Simulation summary

A substitutional ruthenium impurity at the osmium site in SrCaOsH6 [F-43m, cubic] (site fraction 1/4) was studied in HSE06@PBE, where its calculated largest spacing between adjacent energy levels near the Fermi level equals 3.686 eV and its calculated ε(lowest unoccupied) − ε(highest occupied) equals 3.686 eV.

Within MACE-MPA-0 (machine-learned potential), Cu3Ni [Pm-3m, cubic] is found to have a mean atomic volume of 11.7 Å³ per atom.

A substitutional gallium impurity at the zinc site (site 5 of 7) in Zn7S4Se2Te [R3m, rhombohedral] (site fraction 1/21) was studied in GGA-PBEsol, where its energy of substitution equals 1.44 eV.

Within r²SCAN, ZrCuSi2(100) surface [P4/nmm, tetragonal] (film thickness 3.7 Å) is found to have a calculated bandgap of 0.00 eV.

A 2D form of Ga2Se2Te [R-3m, rhombohedral] (1-layer) was studied in rev-vdW-DF2, where its mean density of states in a window of roughly ±0.2 eV centred on EF equals 0.281 states/eV per atom.

A substitutional bismuth impurity at the calcium site in SrCaF4 [P4/mmm, tetragonal] (site fraction 1/4) was studied in RPBE+D3 (remark: doubtful: it includes the strain energy of another functional's geometry), where its energy of substitution equals 6.55 eV.

Within PET-OMAD-S (machine-learned potential), In2GaP2As(010) surface [Imm2, orthorhombic] (film thickness 12.3 Å) is found to have a surface energy of 0.71 J/m².

Ag2In3(10-10) surface [P-3m1, trigonal] (film thickness 12.4 Å) was studied in GGA-PBE, where its vacuum work function equals 4.04 eV.